According to PET-MAD-S 1.6 (machine-learned potential), K3NaZn2Se4 in Cm has a shear modulus (Hill average) of 8.94 GPa, a Young's modulus (Hill average) of 23.90 GPa, a Poisson's ratio (Hill average) of 0.337, a longitudinal speed of sound in a polycrystal of 3.237 km/s, a transverse speed of sound in a polycrystal of 1.605 km/s and an elastic Debye temperature of 176.4 K.
At the PET-OMAD-S (machine-learned potential) level, In2GaSb3 in I-4m2 shows a shear modulus (Hill average) of 22.13 GPa, a Young's modulus (Hill average) of 56.93 GPa, an elastic constant C11 of 78.04 GPa, an elastic constant C12 of 21.06 GPa, an elastic constant C13 of 34.81 GPa and an elastic constant C33 of 61.46 GPa.
At the r²SCAN level, Al<sub>2</sub>B<sub>3</sub>N<sub>4</sub>P in Imm2 shows a shear modulus (Hill average) of 185.9 GPa, a Young's modulus (Hill average) of 444.4 GPa, a Poisson's ratio (Hill average) of 0.195, a Vickers hardness (empirical estimate) of 28.07 GPa and a longitudinal speed of sound in a polycrystal of 12.23 km/s.
At the PET-OMAD-S+D3(BJ) (machine-learned potential) level, Li<sub>2</sub>KSb in Pmmn shows a shear modulus (Hill average) of 19.15 GPa, a Young's modulus (Hill average) of 43.85 GPa, a Poisson's ratio (Hill average) of 0.145, a longitudinal speed of sound in a polycrystal of 3.922 km/s, a transverse speed of sound in a polycrystal of 2.528 km/s and an elastic Debye temperature of 285.6 K.
At the MACE-MPA-0 (machine-learned potential) level, LuInS2 in P63/mmc shows a shear modulus (Hill average) of 25.17 GPa, a Young's modulus (Hill average) of 61.96 GPa, an elastic constant C11 of 75.76 GPa, an elastic constant C12 of 21.21 GPa, an elastic constant C13 of 18.25 GPa and an elastic constant C33 of 77.95 GPa.
According to PET-OMat-S+D3(BJ) (machine-learned potential), Pt<sub>2</sub>ZrHfS<sub>8</sub> in C2/m has a shear modulus (Hill average) of 33.09 GPa, a Young's modulus (Hill average) of 80.38 GPa, a highest zone-centre vibration of the computed cell of 348.9 cm⁻¹, an energy of mixing from HfPtS4 and ZrPtS4 in the P-3m1 structure of 0.306 meV/atom and a Poisson's ratio (Hill average) of 0.214.
At the PET-OMAD-S (machine-learned potential) level, GaZn<sub>2</sub>Ca<sub>3</sub> in P4/mmm shows a shear modulus (Hill average) of 23.76 GPa, a Young's modulus (Hill average) of 58.87 GPa, an elastic constant C11 of 54.73 GPa, an elastic constant C12 of 29.16 GPa, an elastic constant C13 of 28.21 GPa and an elastic constant C33 of 57.33 GPa.
At the PET-OMAD-S (machine-learned potential) level, Ti<sub>2</sub>NbZrSi<sub>4</sub> in Pm shows a shear modulus (Hill average) of 95.16 GPa, a Young's modulus (Hill average) of 235.4 GPa, a Poisson's ratio (Hill average) of 0.237, a longitudinal speed of sound in a polycrystal of 7.226 km/s, a transverse speed of sound in a polycrystal of 4.242 km/s and an elastic Debye temperature of 562.8 K.
At the PBEsol level, La<sub>2</sub>K<sub>2</sub>SSe<sub>3</sub> in P3m1 shows a shear modulus (Hill average) of 20.26 GPa, a Young's modulus (Hill average) of 51.06 GPa, an elastic constant C11 of 70.73 GPa, an elastic constant C12 of 24.54 GPa and an elastic constant C13 of 19.75 GPa.
According to PET-OMAD-S (machine-learned potential), Pt<sub>8</sub>Zr<sub>3</sub>Hf in Immm has a shear modulus (Hill average) of 52.47 GPa, a Young's modulus (Hill average) of 144.3 GPa, a Poisson's ratio (Hill average) of 0.375, a longitudinal speed of sound in a polycrystal of 4.004 km/s, a transverse speed of sound in a polycrystal of 1.789 km/s and an elastic Debye temperature of 233.7 K.
At the PET-OMat-S (machine-learned potential) level, Al<sub>4</sub>NP<sub>2</sub>As in P-4m2 shows a shear modulus (Hill average) of 49.43 GPa, a Young's modulus (Hill average) of 125.7 GPa, an elastic constant C11 of 168.9 GPa, an elastic constant C12 of 46.66 GPa, an elastic constant C13 of 69.89 GPa and an elastic constant C33 of 117.3 GPa.
At the SevenNet-l3i5+D3(BJ) (machine-learned potential) level, AuRbCs<sub>3</sub>I<sub>2</sub>Cl in Pm shows a shear modulus (Hill average) of 3.86 GPa, a Young's modulus (Hill average) of 10.38 GPa, a highest zone-centre vibration of the computed cell of 109.1 cm⁻¹, an energy of mixing from Rb4AuI2Cl and Cs4AuI2Cl in the P2/m structure of 1.218 meV/atom, a Poisson's ratio (Hill average) of 0.346 and a longitudinal speed of sound in a polycrystal of 1.979 km/s.
At the PET-OMAD-S (machine-learned potential) level, RuNbWV in F-43m shows a shear modulus (Hill average) of 99.26 GPa, a Young's modulus (Hill average) of 261.4 GPa, an elastic constant C11 of 380.5 GPa, an elastic constant C12 of 166.1 GPa, an elastic constant C44 of 94.31 GPa and a Poisson's ratio (Hill average) of 0.317.
At the MACE-MPA-0 (machine-learned potential) level, GaAg<sub>2</sub>EuGe in I4mm shows a shear modulus (Hill average) of 24.03 GPa, a Young's modulus (Hill average) of 63.37 GPa, an elastic constant C11 of 87.39 GPa, an elastic constant C12 of 35.22 GPa, an elastic constant C13 of 49.22 GPa and an elastic constant C33 of 83.66 GPa.
According to SevenNet-l3i5 (machine-learned potential), BiEr<sub>2</sub>Te in R-3m has a shear modulus (Hill average) of 20.78 GPa, a Young's modulus (Hill average) of 55.16 GPa, an elastic constant C11 of 84.24 GPa, an elastic constant C12 of 34.22 GPa, an elastic constant C13 of 46.19 GPa and an elastic constant C33 of 60.26 GPa.
According to PET-OMat-S (machine-learned potential), Cd<sub>2</sub>Zn<sub>2</sub>Se<sub>3</sub>Te in Pm has a shear modulus (Hill average) of 17.81 GPa, a Young's modulus (Hill average) of 47.13 GPa, a Poisson's ratio (Hill average) of 0.323, a longitudinal speed of sound in a polycrystal of 3.586 km/s, a transverse speed of sound in a polycrystal of 1.834 km/s and an elastic Debye temperature of 200.9 K.
At the PET-OMat-S (machine-learned potential) level, Sn<sub>2</sub>AgIn<sub>2</sub> in P3m1 (remark: doubtful: it relaxed to a cell whose proportions differ from the given one's by over 8%) shows a shear modulus (Hill average) of 3.54 GPa, a Young's modulus (Hill average) of 10.29 GPa, an elastic constant C11 of 40.97 GPa, an elastic constant C12 of 33.89 GPa, an elastic constant C13 of 35.78 GPa and an elastic constant C33 of 44.53 GPa.
According to Stillinger-Weber (force field), Zn<sub>3</sub>HgCd<sub>3</sub>Te<sub>7</sub> in R3m has a shear modulus (Hill average) of 19.51 GPa, a Young's modulus (Hill average) of 51.52 GPa, an elastic constant C11 of 80.80 GPa, an elastic constant C12 of 36.23 GPa, an elastic constant C13 of 30.90 GPa and an elastic constant C33 of 73.02 GPa.
According to PBEsol, scheelite-type MoCaO<sub>4</sub> in I4<sub>1</sub>/a has a shear modulus (Hill average) of 36.53 GPa, a Young's modulus (Hill average) of 95.44 GPa, an elastic constant C11 of 144.5 GPa, an elastic constant C12 of 65.41 GPa and an elastic constant C13 of 49.21 GPa. When it is measured, the shear modulus is 40 GPa (tetragonal, single crystal, 298 K, Hill average of single-crystal constants, adiabatic, ultrasonic pulse), the Young's modulus is 103 GPa, the C11 is 144.7 GPa (single crystal), the C12 is 64.8 GPa (single crystal, 293 K) and the C13 is 48.43 GPa (single crystal).
According to MACE-MPA-0 (machine-learned potential), SnZrHfC in P6<sub>3</sub>mc has a shear modulus (Hill average) of 96.66 GPa, a Young's modulus (Hill average) of 242.4 GPa, an elastic constant C11 of 294.3 GPa, an elastic constant C12 of 118.9 GPa, an elastic constant C13 of 92.14 GPa and an elastic constant C33 of 283.8 GPa.
At the SevenNet-l3i5 (machine-learned potential) level, Sb<sub>3</sub>GaS<sub>3</sub>Se<sub>3</sub> in R3 (remark: doubtful: it relaxed to a cell whose proportions differ from the given one's by over 8%) shows a shear modulus (Hill average) of 4.00 GPa, a Young's modulus (Hill average) of 11.15 GPa, an elastic constant C11 of 41.72 GPa, an elastic constant C12 of 24.24 GPa, an elastic constant C13 of 13.25 GPa and an elastic constant C33 of 13.08 GPa.
According to MACE-MPA-0 (machine-learned potential), Ni<sub>3</sub>PdSi<sub>2</sub> in P4mm has a shear modulus (Hill average) of 46.26 GPa, a Young's modulus (Hill average) of 127.8 GPa, an elastic constant C11 of 200.1 GPa, an elastic constant C12 of 179.3 GPa, an elastic constant C13 of 135.2 GPa and an elastic constant C33 of 327.9 GPa.
According to SevenNet-0 (machine-learned potential), Al<sub>5</sub>NiY<sub>3</sub> in P-62m has a shear modulus (Hill average) of 31.37 GPa, a Young's modulus (Hill average) of 82.82 GPa, an elastic constant C11 of 109.2 GPa, an elastic constant C12 of 57.22 GPa, an elastic constant C13 of 59.47 GPa and an elastic constant C33 of 121.0 GPa.
At the SevenNet-l3i5 (machine-learned potential) level, Mg<sub>2</sub>AuHf in F-43m shows a shear modulus (Hill average) of 12.15 GPa, a Young's modulus (Hill average) of 34.90 GPa, an elastic constant C11 of 92.65 GPa, an elastic constant C12 of 89.66 GPa, an elastic constant C44 of 33.68 GPa and a Poisson's ratio (Hill average) of 0.436.